{"compound": "UCuO4", "space_group": "P21/c", "system": "at 300 K", "method": "r²SCAN", "a-axis lattice thermal conductivity [W/m·K]": 9.4, "κ_L,b [W/m·K]": 7.5, "lattice thermal conductivity along the c axis [W/m·K]": 7.4}
{"compound": "CuLi2O2", "space_group": "Immm", "system": "at 600 K", "method": "r²SCAN", "κ_ph [W/m·K]": 11, "isotopically pure lattice thermal conductivity [W/m·K]": 11, "phonon thermal conductivity for a grain size of 100 nm [W/m·K]": 8.0, "lattice contribution to the thermal diffusivity [mm²/s]": 2.8, "volumetric specific heat at constant volume [MJ/(m³ K)]": 3.94, "heat-capacity-weighted anharmonic linewidth (% of frequency)": 3.6}
{"compound": "SrGa2P4O14", "space_group": "P-1", "system": "at 300 K", "method": "r²SCAN", "κ_ph [W/m·K]": 3.2, "isotopically pure lattice thermal conductivity [W/m·K]": 3.2, "phonon thermal conductivity for a grain size of 100 nm [W/m·K]": 2.6, "lattice contribution to the thermal diffusivity [mm²/s]": 1.4, "volumetric specific heat at constant volume [MJ/(m³ K)]": 2.25, "heat-capacity-weighted anharmonic linewidth (% of frequency)": 2.0}
{"compound": "Mg2GaO5B", "space_group": "Pbam", "system": "at 600 K", "method": "r²SCAN", "κ_ph [W/m·K]": 5.8, "isotopically pure lattice thermal conductivity [W/m·K]": 6.0, "phonon thermal conductivity for a grain size of 100 nm [W/m·K]": 4.9, "lattice contribution to the thermal diffusivity [mm²/s]": 1.5, "volumetric specific heat at constant volume [MJ/(m³ K)]": 3.89, "heat-capacity-weighted anharmonic linewidth (% of frequency)": 3.2}